Calculated properties

gas-phase dissociative ionization e⁻ + CuCp(NH3) → Cu(NH3) + Cp⁺ + 2 e⁻ | CCSD(T)//ωB97X-D3(BJ) (remark: not checked against measurements) | 0 K thermochemical threshold energy 12.04 eV
gas-phase dissociative ionization e⁻ + Y(NEtMe)2(OH) → Y(NEtMe)(OH) + NEtMe⁺ (rearranged) + 2 e⁻ | B2GP-PLYP-D3(BJ)//ωB97X-D3(BJ) (remark: not checked against measurements) | 0 K thermochemical threshold energy 8.71 eV
gas-phase ion-pair formation e⁻ + TiH(vinyl)3 → Ti(vinyl)3⁺ + H⁻ + e⁻ | ωB97M-V//ωB97X-D3(BJ) (remark: not checked against measurements) | 0 K thermochemical threshold energy 7.83 eV
gas-phase dissociative electron attachment e⁻ + Cr(CO)5(SMe2) → Cr(CO)4(SMe2)⁻ + CO | r2SCAN-D4//ωB97X-D3(BJ) (remark: not checked against measurements) | 0 K thermochemical threshold energy 0.13 eV
the gas-phase dissociative ionization e⁻ + CuCp(OH2) → Cu(OH2)⁺ + Cp + 2 e⁻ | CCSD(T)//ωB97X-D3(BJ) (remark: not checked against measurements) | 0 K thermochemical threshold energy 9.52 eV
gas-phase DEA channel TiCl<sub>4</sub>(py) + e⁻ → Cl⁻ + TiCl<sub>3</sub>(py), py: pyridine | B2GP-PLYP-D3(BJ)//ωB97X-D3(BJ) (remark: not checked against measurements) | 0 K thermochemical threshold energy -0.29 eV
gas-phase dissociative electron attachment e⁻ + ZnCl2(OMe2) → ZnCl(OMe2) + Cl⁻ | CCSD(T)//ωB97X-D3(BJ) (remark: not checked against measurements) | 0 K thermochemical threshold energy 1.19 eV
gas-phase dissociative electron attachment e⁻ + TaCl4(OMe) → TaCl3(OMe)⁻ + Cl | CCSD(T)//ωB97X-D3(BJ) (remark: not checked against measurements) | 0 K thermochemical threshold energy 2.21 eV
the gas-phase dissociative ionization e⁻ + MoO2(NMe2)2 → MoO2(NMe2) + NMe2⁺ (rearranged) + 2 e⁻ | PBE0-D3(BJ)//ωB97X-D3(BJ) (remark: not checked against measurements) | 0 K thermochemical threshold energy 9.18 eV
gas-phase dissociative ionization e⁻ + AlMe2(hmds) → AlMe(hmds) + CH3⁺ + 2 e⁻, hmds: bis(trimethylsilyl)amido | PBE0-D3(BJ)//ωB97X-D3(BJ) (remark: not checked against measurements) | 0 K thermochemical threshold energy 13.46 eV
gas-phase SiH3⁺ formation via e⁻ + Mn(SiH3)(CO)5 → Mn(CO)5 + SiH3⁺ + 2e⁻ | r2SCAN-D4//ωB97X-D3(BJ) (remark: not checked against measurements) | 0 K thermochemical threshold energy 10.82 eV
gas-phase ion-pair formation e⁻ + BMe2(acac) → BMe(acac)⁺ + CH3⁻ + e⁻, acac: acetylacetonato | CCSD(T)//ωB97X-D3(BJ) (remark: not checked against measurements) | 0 K thermochemical threshold energy 8.09 eV